DFT results

Q: What does LDA give for GaAl3As3Bi [R3m]?
A: The elastic modulus C44 is 31.78 GPa, the polycrystalline Poisson's ratio ν (Hill average) is 0.268, the polycrystalline longitudinal elastic wave velocity vl is 4.719 km s⁻¹, the transverse acoustic velocity vT in polycrystalline form is 2.656 km s⁻¹ and the Debye temperature from elastic constants is 303.8 K.

Task: estimate the r²SCAN result for fluorite-type lanthanum dihydride.
Answer: elastic modulus C44 51.88 GPa, polycrystalline Poisson's ratio ν (Hill average) 0.259, polycrystalline longitudinal elastic wave velocity vl 4.698 km s⁻¹, transverse acoustic velocity vT in polycrystalline form 2.680 km s⁻¹ and Debye temperature from elastic constants 358.8 K
In experiments on it, the Debye temperature is 243 K.

Task: estimate the r²SCAN result for wurtzite InAs [P63mc].
Answer: elastic modulus C44 23.20 GPa

Task: estimate the MACE-MPA-0 (machine-learned potential) result for PtNi3Al4 [R3].
Answer: elastic modulus C44 79.53 GPa, polycrystalline Poisson's ratio ν (Hill average) 0.305, polycrystalline longitudinal elastic wave velocity vl 5.872 km s⁻¹, transverse acoustic velocity vT in polycrystalline form 3.110 km s⁻¹ and Debye temperature from elastic constants 440.1 K